Calculations on an O atom (of a hydroxyl; neighbours Ga at 2.10 Å (which has 5 O), In at 2.14 Å (5 O), In at 2.33 Å (6 O); H at 0.973 Å; 0.97 Å from the defect) at interstitial H (charge -1; as a hydroxyl; nearest metals Ga at 2.6 Å, In at 2.7 Å, In at 2.8 Å, In at 3.0 Å and In at 3.4 Å) in amorphous In-Ga-Zn oxide (In:Ga:Zn = 3:2:1) with HSE06 on r²SCAN geometries (remark: such values missed their lab check; a learned potential made the glass; it may ionize in a larger cell; metals trap two of the electrons, and in HSE06 such forms are almost never as stable as charge +1) yield a quadrupole coupling C_Q of ¹⁷O of -6.47 MHz and a field-gradient asymmetry η of 0.49.

With r2SCAN meta-GGA, we obtain for TiAl in P4/mmm (L10 structure, in compression along [100], other stresses relaxed) (remark: run without spin, though a magnetic state lies lower at the highest stress) a transverse strain (along [010], at 0.8% compressive strain) of 0.3 %, a transverse strain (along [010], at 2% compressive strain) of 0.7 %, a transverse strain (along [010], at 4% compressive strain) of 1.4 %, a transverse strain (along [010], at 6% compressive strain) of 2.1 %, a transverse strain (along [010], at 8% compressive strain) of 2.9 % and a transverse strain (along [010], at 10% compressive strain) of 3.7 %.

With DD-PBE0 on HSE06 geometries, we obtain for a pair made of substitutional zirconium on the hafnium site and substitutional nitrogen on the oxygen site in monoclinic hafnia (charge 0, spin 1/2, on the O site with 3 Hf at a mean 2.08 Å, about C1 symmetry, nucleus: Hf with 6 O at 2.06 to 2.26 Å and 1 N at 2.11 Å, 2.11 Å from the atom with the most spin) (remark: this charge is never the stable one) a net spin on the atom (in its Voronoi cell) of 0.006 electrons.

Calculations on the wet-etch reaction in which aqueous OH⁻ breaks the Ge-Ge bond of germanium modeled as a Ge(GeH$_{3}$)(OH)$_{2}$-GeH$_{3}$ cluster (associative pathway, 4 additional explicit waters, etchant concentration 1 mol/L) with B3LYP-D4/C-PCM (remark: this method missed its lab check; ωB97M-V's barriers for Ge and SiGe are far above those from measured etch rates) yield a Gibbs energy rise at 25 °C (between the two points that set ωB97M-V's barrier) of 74.2 kJ/mol.

With r2SCAN meta-GGA, we obtain for a pair made of a gallium monovacancy and substitutional aluminum on the gallium site in GaN (gallium(III) nitride) (charge -2, C1 symmetry, local vibrational mode: the 4th highest of 5 found about its light atoms, in a phonon gap) a share of the mode's kinetic energy (on the defect's Al) of 0.52, a share of the mode's kinetic energy (on an N 1.90 Å from the defect's Al) of 0.08, a share of the mode's kinetic energy (on a nearby Ga) of 0.08, a share of the mode's kinetic energy (on an N 1.92 Å from the defect's Al) of 0.03 and an angle of the motion from the c axis (for the defect's Al) of 81 degrees.

Calculations on substitutional cadmium in Ge (germanium) (at the measured lattice, charge -1, spin 1/2, about Cs symmetry, nucleus: Ge with 3 Ge at 2.42 to 2.43 Å and 1 Cd at 2.58 Å, with the most spin) with r²SCAN on HSE06 geometries (remark: probably depends on the cell's size; sensitive to the k-mesh) yield a net spin on the atom (in its Voronoi cell) of 0.174 electrons.

With PBEsol on r²SCAN geometries, we obtain for Sn migration by the interstitial mechanism in NbB2 in P6/mmm (remark: not checked against measurements) a migration barrier (within the (001) plane) of 2.33 eV, a upper bound on the migration barrier (in all three dimensions) of 4.67 eV, a solution energy at the highest saddle (against bulk Sn) of 15.26 eV, an energy of the true interstitial above the lowest form, where it takes a host atom's site of 0.82 eV and a migration barrier as a true interstitial, never resting on a host atom's site of 3.98 eV.

Calculations on a surface O atom (bonded to H and Zr, and to Zr of the adsorbate; 0.4 Å above the adsorbate-free surface's top heavy atom) beside intact adsorbed ZrCp(NMe2)3 on hydroxylated monoclinic ZrO$_{2}$ ($\bar{1}$11) facet with 4.5 μ-OH groups per nm² (surface coverage 0.75 nm⁻²) with r²SCAN on r²SCAN+rVV10 geometries (remark: partly dissociated, with a bond stretched by over 18%; a bond of the surface opens) yield a Bader charge of O (ground state) of -1.33 e and a Bader charge of O (with the core hole, counting its charge) of -0.98 e.

Calculations on a pair made of substitutional sulfur and substitutional carbon in Si (silicon) (M$_{tot}$ = 1 μ_B at q = +1, M$_{tot}$ = 0 μ_B at q = 0) with DD-r²SCAN (remark: such values missed their lab check) yield an emission width at 0 K (electron capture at charge +1) of 0.15 eV and an emission width at 0 K (hole capture at charge 0) of 0.15 eV.

Calculations on bond scission in HCOOH* to give HCO* and OH* on Ru(10$\bar{1}$5) with a pre-existing C$_{2}$H$_{5}$ adlayer of density 5.9 nm⁻² (A = 1.35 nm²) with harmonic transition-state theory on rev-vdW-DF2 (remark: this method missed its lab check on clean surfaces' barriers; the layer rearranges into a higher form than its reference, and a lower one may exist; the layer has a lower arrangement that the search missed; the barrier may be too high, as the path starts above the reactants' lowest state; the search may have missed a lower arrangement of the layer) yield a log10 of the forward rate constant in s⁻¹ (200 °C) of 4.8, a log10 of the forward rate constant in s⁻¹ (300 °C) of 6.0 and a log10 of the forward rate constant in s⁻¹ (400 °C) of 6.9.

Calculations on an excess hydrogen atom in a-Ta$_{4}$N (individual cell, minimum-energy site, local environment: Ta at 1.92, 1.99, 2.00 Å) with r2SCAN meta-GGA (remark: a learned potential made the glass) yield a vibrational frequency of H in the fixed host (lowest of three modes) of 864 cm⁻¹, a vibrational frequency of H in the fixed host (middle of three modes) of 1180 cm⁻¹ and a vibrational frequency of H in the fixed host (highest of three modes) of 1286 cm⁻¹.

With HSE06 hybrid DFT, we obtain for a pair made of substitutional zinc on the gallium site and substitutional sulfur on the oxygen site in β-gallium(III) oxide (charge-state-specific ground-state geometry) (remark: not checked against measurements) a change in formation energy at a hydrostatic volume change of -1.5% (charge -1, Fermi level at the valence band top) of 226 meV, a change in formation energy at a hydrostatic volume change of +1.5% (charge -1, Fermi level at the valence band top) of -221 meV, a change in formation energy at -2% biaxial strain in the (001) plane (charge -1, Fermi level at the valence band top) of 330 meV, a change in formation energy at +2% biaxial strain in the (001) plane (charge -1, Fermi level at the valence band top) of -437 meV, a change in formation energy at -1% strain under uniaxial stress along [100] (charge -1, Fermi level at the valence band top) of 16 meV and a change in formation energy at +1% strain under uniaxial stress along [100] (charge -1, Fermi level at the valence band top) of -18 meV.

Calculations on an O atom (bonded to 3 In and 1 Ga; 2.98 Å from the defect) at an O vacancy (charge +2; the missing O was bonded to 1 In, 1 Ga and 1 Zn; nearest metals Zn at 2.3 Å, In at 2.4 Å, Ga at 2.6 Å, In at 3.0 Å and In at 3.2 Å) in amorphous In-Ga-Zn-O (In:Ga:Zn = 2:3:1) with HSE06 on r²SCAN geometries (remark: such values missed their lab check; a learned potential made the glass; includes a lasting rearrangement of the glass) yield a quadrupole coupling C_Q of ¹⁷O of -1.29 MHz.

With ωB97M-V//ωB97X-D3(BJ), we obtain for the gas-phase dissociative electron attachment e⁻ + SbH2(NiPr2) → SbH(NiPr2)⁻ + H (remark: not checked against measurements) a thermochemical threshold energy at 0 K of 1.46 eV.

Calculations on Zn4 on θ-TaN(0001) terminated by a full NH layer in place of the next N (most stable horizontal arrangement) with DFT (PBEsol) (remark: an idealized termination) yield a shortest Zn-Zn distance within the cluster of 2.60 Å, a shortest distance to a surface H atom of 2.45 Å, a net Bader charge on the cluster of 0.06 e, a net Hirshfeld spin moment on the cluster of 0.0 μB and an adhesion energy against the free cluster frozen in this shape (positive if bound) of 0.61 eV.

With r2SCAN meta-GGA, we obtain for substitutional palladium in hexagonal Ti (titanium) in P6$_{3}$/mmc (remark: not checked against measurements) a solution energy (against bulk Pd) of -0.83 eV.

With r2SCAN meta-GGA, we obtain for diffusion of the interstitial N along the coincidence interface of RuAl(110) with Ti(0001) (10:18 surface unit cells, twist angle 5.3°, in-plane strain in Ti of -2.2% and -4.2%) (remark: this method missed its lab check; an idealized interface; the defect probably lies lower away from the interface) a segregation energy from the same defect in bulk RuAl (negative if bound) of -2.43 eV.

With r²SCAN+rVV10, we obtain for a top Cu atom (originally bonded to 4 Cl) carrying 2 NMe2 (the surface has 2 Cl fewer) on CuCl2(001) (1.67 nm² cell) (remark: a lower magnetic state may exist; a state may be metastable; another spin state is close in energy; its electronic state is in doubt) a Bader charge of the Cu atom of 0.99 e, a total Bader charge of the ligands of -0.53 e, an outward displacement of the Cu atom of 0.72 Å, a length of the Cu atom's shortest bond to the surface of 2.35 Å and a number of the Cu atom's remaining bonds to the surface of 3.

Calculations on the reaction Ta-N + H2S → Ta-SH + H-N of one molecule with one Ta-N bond in amorphous Ta3N5 (at one 2.09 Å bond picked as typical, with the attacked Ta bonded to 5 N, and the leaving N to 4 Ta at angles of 97°, 99° and 148° to the bond) with r²SCAN+rVV10 (remark: barely checked against measurements; a learned potential made the glass; other bonds change too; probably about 0.2 eV too low, to judge by coupled cluster on molecules; the search is unsure in glasses with a metal; the attacked bond doesn't fully break) yield a transition-state energy (relative to the free gas and the empty glass) of 1.83 eV and an activation barrier (from the molecule's lowest state beside the bond) of 0.31 eV.

With r²SCAN on HSE06 geometries, we obtain for Al on B's site next to N on B's site in h-BN in P63/mmc (at the measured lattice, charge +1, spin 1/2, about C1 symmetry, nucleus: N with 1 N at 1.34 Å, 1 B at 1.46 Å and 1 Al at 1.80 Å, 1.34 Å from the atom with the most spin) (remark: in a test radical the isotropic part was over 25% off the all-electron value) an isotropic ¹⁴N hyperfine coupling a of 7.31 MHz and an axial ¹⁴N hyperfine coupling b (A∥ = a + 2b) of 7.98 MHz.

With DFT-LDA, we obtain for anatase TiO2 with 1 Ga for Ti and 1 Sb for Ti in 16 formula units (lowest arrangement found, stress-free, space group Pm, the ideal anatase cell's axes a ≤ b, single domain at 0 K and fixed strain) (remark: the same calculation in r2SCAN+rVV10 missed its lab check) a permittivity between fields of ±1 MV/cm (along b) of 45.4, a polarization induced by 1 MV/cm (along b, in the stiffer sense) of 3.92 μC/cm², an energy density stored at 1 MV/cm (along b, in the stiffer sense) of 1.96 J/cm³, a polarization induced by 1 MV/cm (along b, in the softer sense) of 3.94 μC/cm² and an energy density stored at 1 MV/cm (along b, in the softer sense) of 1.97 J/cm³.

With rev-vdW-DF2//r²SCAN+rVV10, we obtain for NO adsorbed on Si0.5Ge0.5(100), with OH on each dimer's Si and H on its Ge, on alternate sides of the row (coverage 0.82 per nm², reacted: its N on 1 Ge and 1 Si, inserted into a surface bond, and in the surface 1 Ge-Si bond opened) (remark: not checked against measurements; one random arrangement of the alloy; other products may be lower) a reactive adsorption energy from the gas (negative if exothermic) of -1.44 eV.

Calculations on an O atom (bonded to 2 In and 1 Ga; 3.09 Å from the defect) at an O vacancy holding one H (charge -1; as H on metal; the missing O was bonded to 2 In and 1 Ga; nearest metals In at 1.8 Å, In at 1.8 Å, Ga at 2.1 Å, In at 3.1 Å and Ga at 3.2 Å) in amorphous In-Ga-Zn-O (In:Ga:Zn = 4:2:3) with r2SCAN meta-GGA (remark: such values missed their lab check; a learned potential made the glass; it may ionize in a larger cell; metals trap two of the electrons, and in HSE06 such forms are almost never as stable as charge +1) yield a quadrupole coupling C_Q of ¹⁷O of 5.18 MHz and a field-gradient asymmetry η of 0.20.

With collision theory for hard spheres 5 Å across, we obtain for the gas-phase ligand exchange Mo((CH3)3CN)2Cl2 + Al(CH3)3 → Mo((CH3)3CN)2(CH3)Cl + Al(CH3)2Cl (remark: not checked against measurements; no saddle was found, and the real rate may be far lower) a log10 of an upper bound on the rate constant in cm³ molecule⁻¹ s⁻¹ (100 °C, high-pressure limit) of -9.5, a log10 of an upper bound on the rate constant in cm³ molecule⁻¹ s⁻¹ (200 °C, high-pressure limit) of -9.5, a log10 of an upper bound on the rate constant in cm³ molecule⁻¹ s⁻¹ (300 °C, high-pressure limit) of -9.4 and a log10 of an upper bound on the rate constant in cm³ molecule⁻¹ s⁻¹ (400 °C, high-pressure limit) of -9.4.